First-principles data

- monoclinic MoNb$_2$Ta$_5$C$_8$ (space group No. 12), neutral Nb on the Ta site (site 2 of 4), 32 atoms per supercell, pure elements as reference: DFT-r2SCAN formation energy E$_f$ 0.1 eV
- monoclinic Cd$_2$OS (space group No. 8), neutral vacancy on the O sublattice (site 1 of 2), 32 atoms per supercell, pure elements as reference: DFT-r2SCAN formation energy E$_f$ 3.0 eV
- anatase-type SnO2 (space group I41/amd), neutral Sn vacancy, 30-atom cell, Sn-rich: DFT-PBEsol formation energy E$_f$ 12.3 eV
- orthorhombic Al$_4$GaP$_2$Sb$_3$ (space group No. 44), neutral vacancy on the P sublattice, 30 atoms per supercell, pure elements as reference: DFT-PBEsol formation energy E$_f$ 3.2 eV
- hexagonal AlAg$_2$ (space group No. 189), neutral Al on the Ag site (12-fold site), Al-rich case, periodic cell with 27 atoms: DFT-HSE06 (remark: doubtful: it includes the strain energy of another functional's geometry) formation energy E$_f$ 0.4 eV
- Pt2CuIn (space group I4/mmm), neutral Cu vacancy, 32-atom cell, from the pure elements: DFT-r2SCAN formation energy E$_f$ 0.7 eV
- Ti3Pd4Al (space group Pmma), neutral Ti vacancy (site 3 of 3), 32-atom cell, from the pure elements: DFT-PBEsol formation energy E$_f$ 1.4 eV
- trigonal MoVC (space group No. 156), neutral vacancy on the vanadium sublattice, 27 atoms per supercell, pure elements as reference: r2SCAN+SOC formation energy E$_f$ 4.2 eV
- monoclinic GaSc$_4$Te$_2$Se (space group No. 10), neutral Te self-interstitial, 32 atoms per supercell, pure elements as reference: DFT-r2SCAN (remark: doubtful: a label or description may not fit the structure that was computed) formation energy E$_f$ 2.0 eV
- cubic Cu$_3$AsS$_4$ (space group No. 215), neutral vacancy on the S sublattice, 32 atoms per supercell, pure elements as reference: BEEF-vdW (remark: doubtful: it includes the strain energy of another functional's geometry) formation energy E$_f$ 0.7 eV
- SnBr2 (space group Pnma), neutral Br vacancy (2-fold site), 24-atom cell, Sn-rich: r2SCAN+rVV10 formation energy E$_f$ 1.5 eV
- rhombohedral AlY$_3$O$_6$ (space group No. 148), neutral Li at an interstitial site, 40 atoms per supercell, pure elements as reference: DFT-PBEsol formation energy E$_f$ 1.8 eV
- tetragonal RuPdCaGe$_2$ (space group No. 119), neutral vacancy on the Ca sublattice, 25 atoms per supercell, pure elements as reference: SOGGA (remark: doubtful: it includes the strain energy of another functional's geometry) formation energy E$_f$ 3.5 eV
- tetragonal GaAuZr$_4$ (space group No. 124), neutral Ga self-interstitial, 24 atoms per supercell, pure elements as reference: DFT-PBEsol formation energy E$_f$ 1.2 eV
- tetragonal Mn$_2$YGe$_2$ (space group No. 139), neutral vacancy on the Ge sublattice, 25 atoms per supercell, pure elements as reference: DFT-r2SCAN formation energy E$_f$ 2.4 eV
- orthorhombic Al$_3$GaP$_2$As$_2$ (space group No. 38), neutral vacancy on the As sublattice, 32 atoms per supercell, pure elements as reference: DFT-HSE06 (remark: doubtful: it includes the strain energy of another functional's geometry) formation energy E$_f$ 4.3 eV